Computed values

## Mg2La2Te5 (Cmc21)
r²SCAN results
magnetization M: 0.0 Bohr magnetons per atom

## Al4Ni3NaO12 (Amm2)
r²SCAN results
V/N: 11 Å³ per atom

## Al2TeS5 (P1)
r2SCAN+rVV10 results
volumetric mass density: 2.97 g/cm^3
ΔE vs. competing phases: 123 meV atom⁻¹
atomisation energy per atom: 3.84 eV atom⁻¹

## VO(PO4) (Ama2)
TASK results
computed Eg^dir − Eg (TASK): 0.00 eV

## Cu3MoO3 (P21/m)
r²SCAN results
magnetization M: 0.0 Bohr magnetons per atom

## Tc3CrCu3LuO12 (R-3)
r2SCAN+U results
maximum local magnetic moment: 2.35 μB
volume magnetization μ0M: 0.17 T
energy by which FM order is favored over the best competing order: -166 meV per magnetic atom

## CuGe2Sb2 (Pm)
r2SCAN+rVV10 results
enthalpy of formation: 0.1 eV atom⁻¹

## Cu4AgZn4Ga (P4/m)
r2SCAN+rVV10 results
shear modulus: 40 GPa
Young's modulus: 109 GPa

## LiZn2CoMn2O8 (Cmc21)
r2SCAN+U results
shear modulus: 70 GPa
Young's modulus: 186 GPa

## lithium iron nitride (Li3FeN2) (Cmce)
r²SCAN results
enthalpy of formation: -0.6 eV atom⁻¹

## MgTe (Pm-3n), compare: structure
LDA against the same structure relaxed again results
LDA energy relative to the lower-energy structure reported for its trial: 116 meV atom⁻¹

## Au5Rb2Cs3 (R-3m)
HSE06 results
computed band-gap energy: 2.5 eV

## Mn2NdLaAs2Te2 (P3m1)
derived from the RPA on the spins' coupling (on r2SCAN+U's orbitals) results
EFM − E_AFM for the lowest antiparallel configuration (RPA): 190 meV per magnetic atom

## Eu2Cs3F9 (P-3m1)
r2SCAN+rVV10 results
volumetric mass density: 4.81 g/cm^3
ΔE vs. competing phases: 88 meV atom⁻¹
atomisation energy per atom: 4.58 eV atom⁻¹

## MoTi2As5 (C2/m), no spin
r2SCAN+rVV10 results
V/N: 18 Å³ per atom

## W2TiO6 (P21/c)
r2SCAN+U results
remark: the magnetic order is undecided
maximum local magnetic moment: 1.00 μB
volume magnetization μ0M: 0.46 T
magnitude of the spin polarization at the Fermi level: 100 %
energy by which FM order is favored over the best competing order: 0.0 meV per magnetic atom